Q: What does AM05 give for Pb4FeRuTa2O12 (space group I4/mmm) (remark: doubtful: it includes the strain energy of another functional's geometry)?
A: The ΔE_mix vs. P4/mmm Pb2FeTaO6 and P4/mmm Pb2RuTaO6 is -19.26 meV per atom.